When a random distribution of Al on the Si sublattice of NiSi (nickel monosilicide) [Pnma, no. 62] (concentration 12% on the silicon sublattice, 6.2 per 100 sites overall, frozen ions, orientationally averaged) is calculated with r²SCAN + Kubo-Greenwood on PBEsol geometries (remark: over 15% unsure, as the sampled cells differ; the extrapolation to zero broadening is over 20% unsure), the ρ_res is 15.0 μΩ·cm and the specific residual resistivity of the defects ρ0/c is 2.4 μΩ cm per % of sites.
We ran GGA-PBEsol on Au (gold) [Fm-3m, no. 225] (sheared along [1-10] on (111), cell otherwise free to relax) (remark: the same calculation in r2SCAN missed its lab check; so low a stress is rough, and there may be a later peak) and found that its τ_ideal (true shear stress, first peak) is 0.86 GPa.